First-principles data

Crystal & Symmetry & Method & Result & measured \\
\hline
Ag16Hg8NiSi7O32 & P1 & r2SCAN meta-GGA & mass per unit volume 7.43 g/cc; energy above the convex hull of competing phases 89 meV atom⁻¹; E_coh per atom 3.90 eV per atom; DOS at EF 0.00 per eV per atom & - \\
zinc indium sulfide (ZnIn2S4) & I-4 & r2SCAN meta-GGA & mass per unit volume 4.15 g/cc; energy above the convex hull of competing phases 12 meV atom⁻¹; E_coh per atom 3.39 eV per atom & ZnIn2S4 (layered hexagonal): density = 4.38 g/cm³ \\
SrCa3Hf4O12 & Pm & r²SCAN+rVV10 & mass per unit volume 7.20 g/cc; energy above the convex hull of competing phases 8 meV atom⁻¹; E_coh per atom 7.18 eV per atom & - \\
lead bromide (PbBr2) & P-3m1 & r²SCAN+rVV10 & mass per unit volume 5.76 g/cc; energy above the convex hull of competing phases 40 meV atom⁻¹; E_coh per atom 3.02 eV per atom & PbBr2 (Pnma): density = 6.66 g/cm³ (298 K), cohesive energy = 166.3 kcal/mol \\